DFT results

a vacuum-separated ZrO₂ (010) slab containing 6 cation planes and constructed from the nonpolar orthorhombic structure (space group Pbcn) (indexed on a 5.0 × 5.6 × 5.2 Å cell, with 2 H2O taken up on each face per 26 Å² cell) was studied in PBEsol on r²SCAN+rVV10 geometries (remark: not checked against measurements; the Pbcn crystal isn't quite a minimum; it may have no barrier to the lower form; sensitive to the arrangement of H; only metastable), where its abs(E_vac(top face) − E_vac(bottom face)) equals 0.01 eV.